{"compound": "CaZn(11-20)", "space_group": "R-3m, No. 166", "system": "10.9 Å thick layer", "method": "LDA", "density of electronic states g(E) within roughly 0.2 eV on either side of the Fermi level [states/eV per atom]": 0.965}
{"compound": "MnFe2PdNi2", "space_group": "P4mm", "system": "(110) surface, 3.7 Å film", "method": "GGA-PBEsol", "density of electronic states g(E) within roughly 0.2 eV on either side of the Fermi level [states/eV per atom]": 0.977, "maximum local spin moment [μB]": 3.914}
{"compound": "Ca4Pt2Pd", "system": "(0001) thin film, around 8 Å in thickness, indices relative to the ordered structure's axes", "method": "LDA", "density of electronic states g(E) within roughly 0.2 eV on either side of the Fermi level [states/eV per atom]": 0.337}
{"compound": "Mg4Pd5Au", "space_group": "P4/mmm", "method": "r²SCAN", "density of electronic states g(E) within roughly 0.2 eV on either side of the Fermi level [states/eV per atom]": 0.274}
{"compound": "LaNi2Zn5", "space_group": "Immm", "system": "(010) surface, 10.8 Å film", "method": "BLYP", "density of electronic states g(E) within roughly 0.2 eV on either side of the Fermi level [states/eV per atom]": 0.517}
{"compound": "GdCuGa3", "space_group": "I4mm", "system": "(100) surface, 4.1 Å film", "method": "r²SCAN", "remark": "doubtful", "density of electronic states g(E) within roughly 0.2 eV on either side of the Fermi level [states/eV per atom]": 0.345}
{"compound": "TiRh5Zn2", "space_group": "I4/mmm, No. 139", "method": "BEEF-vdW", "density of electronic states g(E) within roughly 0.2 eV on either side of the Fermi level [states/eV per atom]": 0.563}
{"compound": "Pd2Ni3GeSi3(010)", "space_group": "Amm2, No. 38", "system": "10.7 Å thick layer", "method": "HSEsol", "density of electronic states g(E) within roughly 0.2 eV on either side of the Fermi level [states/eV per atom]": 0.266}
{"compound": "MgPt2Si2", "space_group": "C2/m, No. 12", "method": "r2SCAN+SOC", "density of electronic states g(E) within roughly 0.2 eV on either side of the Fermi level [states/eV per atom]": 0.267}
{"compound": "LaRhSi(001)", "space_group": "P2_13, No. 198", "system": "12.7 Å thick layer", "method": "LDA", "density of electronic states g(E) within roughly 0.2 eV on either side of the Fermi level [states/eV per atom]": 0.622}
{"compound": "Yb3AuIn3Ge2", "space_group": "P-62m", "system": "(10-10) surface, 18.9 Å film", "method": "GAM", "density of electronic states g(E) within roughly 0.2 eV on either side of the Fermi level [states/eV per atom]": 0.361}
{"compound": "Mg2LaPt(010)", "space_group": "Cmcm, No. 63", "system": "15.5 Å thick layer", "method": "GGA-PBEsol", "density of electronic states g(E) within roughly 0.2 eV on either side of the Fermi level [states/eV per atom]": 0.638}
{"compound": "Pd3Cu2", "space_group": "P4/mmm", "system": "(110) surface, 7.7 Å film", "method": "optB88-vdW", "remark": "doubtful", "density of electronic states g(E) within roughly 0.2 eV on either side of the Fermi level [states/eV per atom]": 1.033}
{"compound": "V5Cr4Ni", "space_group": "P4/mmm", "system": "(101) surface, 11.3 Å film", "method": "r²SCAN", "density of electronic states g(E) within roughly 0.2 eV on either side of the Fermi level [states/eV per atom]": 1.004}
{"compound": "Sc3AsTe", "space_group": "P21/m", "method": "GGA-PBEsol", "density of electronic states g(E) within roughly 0.2 eV on either side of the Fermi level [states/eV per atom]": 0.842, "Hill-averaged shear modulus GH [GPa]": 40.85, "E_Hill [GPa]": 104.2, "Poisson's ratio νH in the Hill approximation": 0.276, "polycrystalline P-wave velocity [km/s]": 5.069, "transverse elastic wave velocity in the polycrystal [km/s]": 2.821}
{"compound": "Ir2Ni", "space_group": "I4/mmm, No. 139", "method": "mBEEF", "density of electronic states g(E) within roughly 0.2 eV on either side of the Fermi level [states/eV per atom]": 1.000, "mean Fermi speed [10⁵ m/s]": 4.796}
{"compound": "WRu5", "space_group": "P-62m, No. 189", "method": "HSE12s", "density of electronic states g(E) within roughly 0.2 eV on either side of the Fermi level [states/eV per atom]": 0.603}
{"compound": "RuNi2Cu", "space_group": "P-6m2", "system": "(11-20) surface, 5.1 Å film", "method": "r²SCAN", "density of electronic states g(E) within roughly 0.2 eV on either side of the Fermi level [states/eV per atom]": 1.088, "near-EF spin polarization [%]": -12.66, "maximum local spin moment [μB]": 1.438}
{"compound": "Ta3W2C5(010)", "space_group": "Immm, No. 71", "system": "8.8 Å thick layer", "method": "HSE", "density of electronic states g(E) within roughly 0.2 eV on either side of the Fermi level [states/eV per atom]": 0.251}
{"compound": "Ba2SrZn", "system": "(110) thin film, ≈8 Å thick, Ba → La substitution at the outermost Ba sites", "method": "optB88-vdW", "density of electronic states g(E) within roughly 0.2 eV on either side of the Fermi level [states/eV per atom]": 1.284}
{"compound": "ScZrGa4(010)", "space_group": "Imm2, No. 44", "system": "9.8 Å thick layer", "method": "HSE12", "density of electronic states g(E) within roughly 0.2 eV on either side of the Fermi level [states/eV per atom]": 0.270}
{"compound": "β-TiCu3", "method": "GGA-PBEsol", "density of electronic states g(E) within roughly 0.2 eV on either side of the Fermi level [states/eV per atom]": 0.651}
{"compound": "FeCo2Ni", "space_group": "R3m", "system": "(11-20) surface, 4.9 Å film", "method": "GGA-PBEsol", "density of electronic states g(E) within roughly 0.2 eV on either side of the Fermi level [states/eV per atom]": 1.130, "near-EF spin polarization [%]": -67.75, "maximum local spin moment [μB]": 2.947}
{"compound": "TiAgIn(100)", "space_group": "C2/m, No. 12", "system": "14.3 Å thick layer", "method": "BEEF-vdW", "density of electronic states g(E) within roughly 0.2 eV on either side of the Fermi level [states/eV per atom]": 0.803, "near-EF spin polarization [%]": 2.01, "maximum local spin moment [μB]": 0.877}
{"compound": "Li2IrSi3(10-10)", "space_group": "P6_3/mmc, No. 194", "system": "12.9 Å thick layer", "method": "vdW-DF2", "density of electronic states g(E) within roughly 0.2 eV on either side of the Fermi level [states/eV per atom]": 0.253}
{"compound": "CaNi4Si2(001)", "space_group": "P4_2/mnm, No. 136", "system": "3.6 Å thick layer", "method": "r²SCAN", "density of electronic states g(E) within roughly 0.2 eV on either side of the Fermi level [states/eV per atom]": 0.817}
{"compound": "MgNi2In4", "space_group": "R-3m, No. 166", "method": "SG4", "density of electronic states g(E) within roughly 0.2 eV on either side of the Fermi level [states/eV per atom]": 0.474}
{"compound": "YRuSn2(001)", "space_group": "Cmcm, No. 63", "system": "14.7 Å thick layer", "method": "r²SCAN", "density of electronic states g(E) within roughly 0.2 eV on either side of the Fermi level [states/eV per atom]": 0.493}
{"compound": "TiPt2", "space_group": "Immm", "system": "(010) surface, 9.4 Å film", "method": "LDA", "density of electronic states g(E) within roughly 0.2 eV on either side of the Fermi level [states/eV per atom]": 0.988}
{"compound": "Ti8In", "space_group": "I4/mmm", "system": "(001) surface, 7.8 Å film", "method": "GGA-PBEsol", "density of electronic states g(E) within roughly 0.2 eV on either side of the Fermi level [states/eV per atom]": 1.486}
{"compound": "Nb2Pt", "space_group": "I4/mcm, No. 140", "method": "HISS", "density of electronic states g(E) within roughly 0.2 eV on either side of the Fermi level [states/eV per atom]": 0.579}
{"compound": "LaAgCu(100)", "space_group": "C2/m, No. 12", "system": "8.1 Å thick layer", "method": "WC", "density of electronic states g(E) within roughly 0.2 eV on either side of the Fermi level [states/eV per atom]": 0.839}